According to r²SCAN, the Sc-Ru-Ga compound Sc5RuGa4 [P4/mmm, no. 123] has a per-atom electron population of the occupied Sc(3d) states of 1.9, an occupied Sc 3d band center relative to the Fermi level of -1.95 eV, a per-atom electron population of the occupied Ru(4d) states of 7.4, an occupied Ru 4d band center relative to the Fermi level of -2.17 eV, a per-atom electron population of the occupied Ga(4s) states of 1.2 and an occupied Ga 4s band center relative to the Fermi level of -6.70 eV.
At the r2SCAN+rVV10 level, Bi2TeI [R-3m] shows a per-atom electron population of the occupied Bi(6s) states of 1.9, an occupied Bi 6s band center relative to the valence band maximum of -10.91 eV, a per-atom electron population of the occupied Bi(6p) states of 2.8, a per-atom electron population of the occupied Te(5s) states of 1.9, an occupied Te 5s band center relative to the valence band maximum of -11.62 eV and a per-atom electron population of the occupied Te(5p) states of 4.3.
At the r2SCAN+rVV10 level, the thallium cadmium rhodium chloride TlCdRhCl6 [P312, no. 149] shows a per-atom electron population of the occupied Tl(6s) states of 2.0, an occupied Tl 6s band center relative to the valence band maximum of -3.27 eV, a per-atom electron population of the occupied Tl(6p) states of 0.7, a per-atom electron population of the occupied Cd(4d) states of 10, an occupied Cd 4d band center relative to the valence band maximum of -7.37 eV and a per-atom electron population of the occupied Rh(4d) states of 7.6.
At the r²SCAN level, NaScSiS4 [P2_1/m, no. 11] shows a per-atom electron population of the occupied Sc(3d) states of 1.5, a per-atom electron population of the occupied Si(3p) states of 2.2, a per-atom electron population of the occupied S(3p) states of 4.8 and an occupied S 3p band center relative to the valence band maximum of -2.34 eV.
According to r2SCAN+rVV10, C4H14F6N2O6P2U2 [P2_1/c, no. 14] has a per-atom electron population of the occupied U(5f) states of 2.6, an occupied U 5f band center relative to the valence band maximum of -1.15 eV, a per-atom electron population of the occupied C(2p) states of 2.7, an occupied C 2p band center relative to the valence band maximum of -6.68 eV, a per-atom electron population of the occupied P(3p) states of 1.4 and an occupied P 3p band center relative to the valence band maximum of -7.46 eV.
According to r2SCAN+rVV10, C5H7Cl3O [P2_1/c, no. 14] has a per-atom electron population of the occupied Cl(3p) states of 5.1 and an occupied Cl 3p band center relative to the valence band maximum of -2.99 eV.
At the r2SCAN+rVV10 level, the lanthanum aluminum selenide La5AlSe4 [I4/m, no. 87] shows a per-atom electron population of the occupied Se(4p) states of 4.5 and an occupied Se 4p band center relative to the Fermi level of -4.18 eV.
According to r2SCAN+rVV10, the potassium yttrium actinium selenide K3YAc2Se6 [C2/m, no. 12] has a per-atom electron population of the occupied Se(4p) states of 4.8 and an occupied Se 4p band center relative to the valence band maximum of -1.11 eV.
According to r²SCAN, GaAs3O9 [Cc, no. 9] has a per-atom electron population of the occupied As(4p) states of 1.2, an occupied As 4p band center relative to the valence band maximum of -5.01 eV, a per-atom electron population of the occupied O(2p) states of 4.9 and an occupied O 2p band center relative to the valence band maximum of -2.44 eV.
According to r²SCAN, CsLuP2O7 [P21/c] has a per-atom electron population of the occupied Cs(5p) states of 6.0, an occupied Cs 5p band center relative to the valence band maximum of -6.02 eV, a per-atom electron population of the occupied Lu(5d) states of 1.2, an occupied Lu 5d band center relative to the valence band maximum of -3.50 eV, a per-atom electron population of the occupied Lu(4f) states of 14 and an occupied Lu 4f band center relative to the valence band maximum of -1.33 eV.
At the r²SCAN level, the Mg-Nb-Ir compound MgNb4Ir5 [P4/mmm, no. 123] shows a per-atom electron population of the occupied Nb(4d) states of 4.1, an occupied Nb 4d band center relative to the Fermi level of -2.84 eV, a per-atom electron population of the occupied Ir(5d) states of 8.0 and an occupied Ir 5d band center relative to the Fermi level of -3.13 eV.
According to r2SCAN+U, MoP4O12 [C2/c, no. 15] has a per-atom electron population of the occupied Mo(4d) states of 3.7, an occupied Mo 4d band center relative to the valence band maximum of -3.65 eV, a per-atom electron population of the occupied P(3p) states of 1.1, an occupied P 3p band center relative to the valence band maximum of -6.58 eV, a per-atom electron population of the occupied O(2p) states of 5.0 and an occupied O 2p band center relative to the valence band maximum of -3.88 eV.
According to r²SCAN, the radium iridium sulfide RaIr4S8 [C2/m, no. 12] has a per-atom electron population of the occupied Ir(5d) states of 7.5, an occupied Ir 5d band center relative to the valence band maximum of -3.03 eV, a per-atom electron population of the occupied S(3p) states of 4.5 and an occupied S 3p band center relative to the valence band maximum of -4.02 eV.
At the r2SCAN+rVV10 level, Ba3RhZn [Pmmn] shows a per-atom electron population of the occupied Ba(5p) states of 6.0, an occupied Ba 5p band center relative to the Fermi level of -14.18 eV, a per-atom electron population of the occupied Rh(4d) states of 9.0, an occupied Rh 4d band center relative to the Fermi level of -1.88 eV, a per-atom electron population of the occupied Zn(3d) states of 10 and an occupied Zn 3d band center relative to the Fermi level of -7.27 eV.
According to r2SCAN+rVV10, La4GeSeS2 [P2/m] has a per-atom electron population of the occupied La(5d) states of 2.0, a per-atom electron population of the occupied La(4f) states of 0.2, an occupied La 4f band center relative to the Fermi level of -2.23 eV, a per-atom electron population of the occupied Ge(4s) states of 1.3, an occupied Ge 4s band center relative to the Fermi level of -7.71 eV and a per-atom electron population of the occupied Ge(4p) states of 3.0.
At the r²SCAN level, the Pr-Os compound PrOs2 [P6_3/mmc, no. 194] shows a per-atom electron population of the occupied Pr(5d) states of 2.4, an occupied Pr 5d band center relative to the Fermi level of -2.69 eV, a per-atom electron population of the occupied Os(5d) states of 6.9 and an occupied Os 5d band center relative to the Fermi level of -2.72 eV.